Computed values

Crystal, Case, Theory, Remark, Result
V_O–N pair near the amorphous HfO2/1L MoS2 heterointerface, "depth in a-HfO2 = 1.1 Å, relative to interface 1", TASK, one site in one model; the defect moves or rebonds away from this site; the same calculation in HSE06 missed its lab check, trap level Et(+3/+1) measured from EV of the MoS2 monolayer 0.10 eV
Mo_Si near the a-SiO2/monolayer MoS2 interface, "site in the amorphous SiO2 film, 4.2 Å off interface 2, CN = 4 (O)", r²SCAN+rVV10, one site in one model; the same calculation in HSE06 missed its lab check, trap level Et(+1/0) measured from EV of the MoS2 monolayer 0.50 eV